DFT results

- clean monoclinic HfO2(-111) slab, Co atom (in C11H10Co2O5; bonded to 4 C and Co, and to O of the surface) of the adsorbed product of the step CCTBA → CO* + C11H10Co2O5* (CCTBA dissociates at its Co-C bond), coverage 0.76 × 10¹⁴ cm⁻²: r²SCAN on r²SCAN+rVV10 geometries (remark: the product may have lower forms) atoms-in-molecules (AIM) charge on Co in the ground state 0.67 e, q_Bader(Co) with the core hole (hole charge included) 0.50 e, ΔN_Bader of the adsorbate (core-hole state minus ground state, overestimates charge transfer) 0.20
- clean Co(0001), surface Co atom (bonded to 9 Co, and to N of the adsorbate; 0.2 Å above the adsorbate-free surface's top heavy atom) beside intact adsorbed NF3, coverage 1.19 × 10¹⁴ cm⁻²: r²SCAN on r²SCAN+rVV10 geometries (remark: at best metastable, as a reacted form is lower) atoms-in-molecules (AIM) charge on Co in the ground state 0.07 e, q_Bader(Co) with the core hole (hole charge included) -0.01 e, m_spin at the Co site (ground state) 1.64 μB, local spin moment m_s(Co) with the core hole present 0.46 μB